{"compound": "AlTe monolayer with the GaSe structure on polar monolayer In2S3 with the α-In2Se3 structure", "system": "1×1/1×1 commensurate cells, polar layer strained to fit, polarization directed away from AlTe (GaSe type), which sits on the polar layer's sixfold face", "method": "HSE06 on r2SCAN+rVV10 geometries", "remark": "not checked against measurements", "valence band edge of GaSe-type AlTe relative to the vacuum below the polar layer [eV]": -4.583, "conduction band edge of GaSe-type AlTe relative to the vacuum below the polar layer [eV]": -2.241}